| formula | space group | method | result |
|---|---|---|---|
| monoclinic ZrPb3Na2S6 | C2/m | r2SCAN | average Na Bader charge 0.86 e; average Pb Bader charge 1.07 e; average Zr Bader charge 2.20 e; average S Bader charge -1.19 e |
| orthorhombic Al3Ni3ZrSc2 | Amm2 | r2SCAN | average Sc Bader charge 1.53 e; average Zr Bader charge 1.45 e; average Ni Bader charge -2.36 e; average Al Bader charge 0.86 e |